Computed values

According to r²SCAN, the Mg_Si substitutional defect at the Σ11 (113) symmetric [1-10]-tilt grain boundary in fluorite CoSi2 (substituting on the most compressed Si site, one solute atom per 0.94 nm²) (remark: not checked against measurements) has an energy change on moving the solute from a substitutional site in bulk CoSi2 to the segregation site of -0.33 eV.